Calculated properties

Q: What does DFT-HSE06 give for CaVMnP2 [I-4m2]?
A: The calculated band gap is 0.0 eV.

Task: estimate the DFT-r2SCAN result for tetragonal LiPuF₄ [I4₁/a].
Answer: calculated band gap 1.0 eV

Q: What does DFT-HSE06 give for rhombohedral CaYbAsBr [R3m]?
A: The calculated band gap is 1.4 eV.

Task: estimate the DFT-HSE06 result for trigonal CsSrScBr₆ [P-31c].
Answer: calculated band gap 5.0 eV

Task: estimate the DFT-r2SCAN result for tetragonal Ni₂AuGa [P4/mmm].
Answer: calculated band gap 0.0 eV

Task: estimate the DFT-HSE06 result for orthorhombic RbIn₃Br₄ [Cmmm].
Answer: calculated band gap 2.0 eV

Task: estimate the r²SCAN+rVV10 result for orthorhombic Cs₂NaGeSb₂ [Ibam].
Answer: calculated band gap 0.0 eV

Task: estimate the DFT-HSE06 result for monoclinic Rb₂Y₂HfSe₆ [C2/m].
Answer: calculated band gap 2.4 eV

Q: What does DFT-HSE06 give for eldfellite (sodium iron(III) sulfate)?
A: The calculated band gap is 3.5 eV.

Task: estimate the r²SCAN+U+rVV10 result for rhombohedral Fr₂VI₆ [R-3m].
Answer: calculated band gap 0.0 eV

Task: estimate the DFT-HSE06 result for monoclinic Tl₂CrS₃ [C2/c].
Answer: calculated band gap 0.7 eV

Task: estimate the DFT-r2SCAN result for rhombohedral Mn₂ZnC [R3m].
Answer: calculated band gap 0.0 eV

Task: estimate the r²SCAN+U result for monoclinic Li₂CuRhO₄ [P2/m].
Answer: calculated band gap 0.0 eV

Q: What does r²SCAN+U give for rhombohedral Tl₂MgCr₃F₁₂ [R-3m]?
A: The calculated band gap is 0.0 eV.

Q: What does DFT-r2SCAN give for orthorhombic La₆InGa₅ [Immm]?
A: The calculated band gap is 0.0 eV.

Q: What does DFT-r2SCAN give for orthorhombic CrMnAs₂ [Pnnm]?
A: The calculated band gap is 0.0 eV.

Q: What does DFT-HSE06 give for tetragonal CsMg₂Zn₂P₃ [P-4m2]?
A: The calculated band gap is 1.8 eV.

Q: What does DFT-HSE06 give for orthorhombic ordered Hf₀.₅Zr₀.₅Ge [Pmc2₁]?
A: The calculated band gap is 0.0 eV.

Q: What does DFT-HSE06 give for NaPb2BiSe4 [P2/m]?
A: The calculated band gap is 0.5 eV.

Task: estimate the DFT-r2SCAN result for TiMnRuAl [F-43m].
Answer: calculated band gap 0.0 eV

Task: estimate the DFT-HSE06 result for trigonal CsRb(BH₄)₂ [P-3m1].
Answer: calculated band gap 7.5 eV

Q: What does DFT-HSE06 give for Dy3ONS2 [C2/m] (remark: 4f levels left out)?
A: The calculated band gap is 3.2 eV.

Task: estimate the DFT-HSE06 result for SrZn(CO3)2 [R-3].
Answer: calculated band gap 6.1 eV

Q: What does DFT-HSE06 give for rhombohedral Na₂PbHgBr₆ [R3]?
A: The calculated band gap is 2.7 eV.

Task: estimate the DFT-HSE06 result for tetragonal Tl₂NbBr₄F₂ [I4/mmm].
Answer: calculated band gap 2.4 eV

Q: What does DFT-HSE06 give for rhombohedral Ac₆TcO₁₂ [R-3]?
A: The calculated band gap is 1.6 eV.

Q: What does DFT-HSE06 give for monoclinic Tl₂Cd₂UO₆ [C2/m]?
A: The calculated band gap is 2.7 eV.

Task: estimate the DFT-HSE06 result for orthorhombic LiTlPu₂O₈ [Cmmm].
Answer: calculated band gap 2.4 eV

Task: estimate the GW (G0W0 from r²SCAN) result for CdIn2SiAs4 [I-42m].
Answer: calculated band gap 1.0 eV

Q: What does r²SCAN+U give for monoclinic Li₂CoSnO₄ [C2]?
A: The calculated band gap is 2.1 eV.

Task: estimate the DFT-HSE06 result for orthorhombic SrLaAgSe₃ [Pnma].
Answer: calculated band gap 2.3 eV

Task: estimate the DFT-HSE06 result for C5H5N6NaO [P21/c].
Answer: calculated band gap 4.5 eV